Calculated properties

DFT-r2SCAN gives an O vacancy with added F near the interface of monoclinic HfO2(001) on amorphous SiO2 (0.5 Å from interface 2, on the monoclinic HfO2 side) (remark: one site in one model; includes a wider rearrangement of the stack; not checked against measurements) a binding energy (positive if bound) relative to interstitial F 4.7 Å into the amorphous SiO2 (Fermi level at the VBM of monoclinic HfO2) of 3.66 eV, a binding energy (positive if bound) relative to interstitial F 4.7 Å into the amorphous SiO2 (Fermi level at mid-gap of monoclinic HfO2) of 3.66 eV and a binding energy (positive if bound) relative to interstitial F 4.7 Å into the amorphous SiO2 (Fermi level at the CBM of monoclinic HfO2) of 2.36 eV.